Simulation summary

Formula, Space group, Case, Theory, Remark, Result
appearance of H⁺ from gaseous SiH3(NSi2H6) under electron impact (co-products: SiH2(NSi2H6) + 2 e⁻), -, -, r2SCAN-D4//ωB97X-D3(BJ), not checked against measurements, thermochemical threshold energy at 0 K 17.28 eV
aqueous equilibrium [Sr(H2O)9]²⁺ + C2H4O7P2⁴⁻ ⇌ [Sr(C2H4O7P2)(H2O)5]²⁻ + 4 H2O, -, "ligand, in any protonation state: 1-hydroxyethane-1,1-diphosphonate", r2SCAN-D4/SMD//B3LYP-D4 with no outer waters, the same calculation in ωB97M-V/SMD missed its lab check; the method's mean absolute error on like measurements is 8.8 log units, log10 of the binding constant at 25 °C 18.7
an isolated pair of neutral Nb and Tl atoms, -, "lowest electronic state found, the interaction energy over the bare nuclei's repulsion", scalar-relativistic r2SCAN, "not checked against measurements; lacks spin-orbit coupling, which matters here", screening function (1.8 Å apart) 0.000408; screening function (2 Å apart) 0.000166; screening function (2.2 Å apart) 2.36e-05; screening function (2.4 Å apart) -5.26e-05; screening function (2.6 Å apart) -8.97e-05
the reaction CH3CN* → CH2CN* + H* on Ni/Si-terminated NiSi(111), -, -, harmonic transition-state theory on rev-vdW-DF2, this method missed its lab check on barriers, "log10 of the forward rate constant in s⁻¹ (200 °C) 2.6; log10 of the forward rate constant in s⁻¹ (300 °C) 4.4; log10 of the forward rate constant in s⁻¹ (400 °C) 5.7; log10 of the backward rate constant in s⁻¹ (300 °C, per site at unit coverages) 2.9; log10 of the reaction probability per collision from the gas (300 °C) 0.0"
hexagonal Ru, P63/mmc, "complex formed by two interstitial nitrogen atoms, 96-site supercell, 2.59 Å apart, sharing 2 host neighbours, each N beside 6 Ru", PBEsol on rescaled r2SCAN geometries, not checked against measurements, binding energy (positive if they attract) -0.316 eV
orthorhombic Ni2Ge, Pnma, "r2SCAN structure, axes b < a < c", HSE06 + Boltzmann transport with a constant mean free path, the same calculation in r2SCAN missed its lab check; the mean Hall coefficient's sign depends on the scattering that is assumed, ordinary weak-field Hall coefficient at 295 K (negative if electron-like) (field along a) -0.287 ×10⁻¹⁰ m³/C; ordinary weak-field Hall coefficient at 295 K (negative if electron-like) (field along b) -2.27 ×10⁻¹⁰ m³/C; ordinary weak-field Hall coefficient at 295 K (negative if electron-like) (field along c) -0.584 ×10⁻¹⁰ m³/C; ordinary weak-field Hall coefficient at 295 K (negative if electron-like) (averaged over directions) -1.05 ×10⁻¹⁰ m³/C
dissociation of cyclo[CH(SiCl)CHCHCHCH]* into cyclo[CH(Si)CHCHCHCH]* and Cl* on the Si-terminated PtSi(011) surface (axes b < a < c), -, -, rev-vdW-DF2, not checked against measurements, reaction energy (each species adsorbed separately) -0.18 eV
"TiN (100), bare", -, "reaction PhCOOH → C7H5O2* + H* (by O-H scission, with the H going to the surface's N; PhCOOH = benzoic acid), 1.16 nm² cell", optB88-vdW//r2SCAN+rVV10, r2SCAN+rVV10 missed its lab check on barriers; a structure isn't fully relaxed; the path was followed in a higher electronic state, activation barrier (from the adsorbed state) 0.25 eV; transition-state energy (relative to the separated reactants) -1.41 eV
Ir(111)-(2×2) with 0.25 ML of O in fcc sites, -, "C atom (bonded to H and 2 C; C-C 1.36 to 1.47 Å; one of 2 alike) of intact adsorbed MgCp2, coverage 0.98 per nm²", RPBE ΔSCF on r2SCAN+rVV10 geometries, "its lab check passed, but had no case like this; partly dissociated, with a bond stretched by over 18%", "core-level C 1s binding energy (from the Fermi level, calibrated to one measured line) 283.46 eV"
SiFI2* ⟶ SiFI* + I* dissociation on the mixed Ru/Si-terminated (110) facet of RuSi (CsCl type), -, -, rev-vdW-DF2, this method missed its lab check, activation barrier from the adsorbed reactant 0.32 eV
Si-I, -, "arsenic interstitial defect (As_i), in its lowest form at each charge", r2SCAN, -, transition level above valence band (0/-1) 0.50 eV; pressure coefficient of the transition level's height above the valence band (0/-1) -9 meV/GPa; pressure coefficient of the transition level's depth below the conduction band (0/-1) -9 meV/GPa
the fourth intermediate in the aqueous cleavage of the Si-O bond of SiF3-OSi(OH)3 (a cluster model of SiO2) by H2PO4⁻, -, "3 further explicit waters, etchant at 1 mol/L, associative path; at this point: adduct", B3LYP-D4/C-PCM, -, Si-O distance (bond to the leaving group) 1.930 Å